First-principles data

DFT-HSE06 run on tetragonal Mg5Au4Ge in P4/mmm, no. 123, (101) slab, film 9.5 angstroms in thickness (remark: doubtful) finished: density of states within about 0.2 eV of the Fermi energy = 0.237 states/eV per atom
DFT-PBEsol run on orthorhombic Fe3PtPd2 in Pmmm, no. 47, (110) slab, film 4.3 angstroms in thickness finished: average nearest-neighbour interatomic distance = 2.490 Å, z_max − z_min of the slab's atomic positions = 2.280 Å, shortest interatomic contact = 2.418 Å
MACE-MPA-0 (machine-learned potential) run on TlCu2BiCl6 in R-3, Sn substituting for Bi, 1 in 4 finished: substitutional energy = 0.02 eV
DFT-HSE06 run on hexagonal YCoGa in P-62m, no. 189, (10-10) slab, film 17.9 angstroms in thickness finished: work function = 2.97 eV
BEEF-vdW run on orthorhombic CoRh2Se2S2 in Imma, no. 74 finished: density of states within about 0.4 eV of the Fermi energy = 0.651 states/eV per atom
HISS+SOC run on trigonal Cs2PbF6 in P-3m1, no. 164, (10-10) slab, film 11.1 angstroms in thickness finished: computed Eg = 6.87 eV
DFT (LDA) run on CaNbRh2 in P4/mmm, (110) surface, 11.1 Å film (remark: doubtful: it includes the strain energy of another functional's geometry) finished: surface energy per unit area = 1.60 J/m2
DFT-HSE06 run on hexagonal Co5Al in P-62m, no. 189, (10-10) slab, film 3.7 angstroms in thickness (remark: doubtful: the cells may be in different spin or electronic states, so their differences needn't come from the stated change) finished: density of states within about 0.2 eV of the Fermi energy = 0.281 states/eV per atom, spin polarisation in the vicinity of the Fermi level = -4.48 %, largest local spin magnetic moment μ_spin = 2.195 μ_B